Crystal  Symmetry  Case  Method  Remark  Result  lab value
PbGe2SeTe2  Cm  -  r²SCAN  -  mean electron effective mass 0.45 electron masses  -
NiRuCu3  Imm2  shear strain of +1.12% between the [010] and [100] directions  HISS  -  calculated band gap 0.0 eV  -
TiCu7  P-6m2  -  EAM (force field)  -  volume 13 Å³ per atom  -
Sb5Se2  I4/mmm  -  rVV10  -  lowest optical phonon at the zone centre (negative if imaginary) -79.80 cm⁻¹  -
CaV4O10  Pmm2  spin-restricted  HLE17  -  calculated band gap 0.0 eV  -
LiBiO3  R3c  -  GW (G0W0 from PBEsol)  -  calculated smallest direct gap 1.780 eV  LiBiO3 (Pccn): optical gap 1.8 eV (diffuse reflectance)
ordered PbS0.25Te0.75  R-3m  R3m configuration, 12% heteroatomic pairs  PBEsol  -  volume 31 Å³ per atom  -
Sr2IrPt3In4  P-4m2  -  PBEsol  -  density of states within about 0.2 eV of the Fermi level 0.445 states/eV per atom  -
Cr2VNb2N5  P1  P1 site ordering  r²SCAN  doubtful: the cells may be in different spin or electronic states, so their differences needn't come from the stated change  density of states within about 0.4 eV of the Fermi level 0.284 states/eV per atom; spin polarisation near the Fermi level 5.50 %; energy relative to the C2/m order 2.516 meV/atom  -
ZrAuIn  P-43m  -  optB86b-vdW  doubtful: it includes the strain energy of another functional's geometry  energy relative to the F-43m order 267.5 meV/atom  -
AgAuZnSiTe4  I-4  -  PET-MAD-S 1.6 (machine-learned potential)  -  formation energy -0.2 eV per atom  -
Al2B4As3PSb2  Cm  ε_[010] = -1.5%, uniaxial  r²SCAN  -  mean electron effective mass 0.30 electron masses  -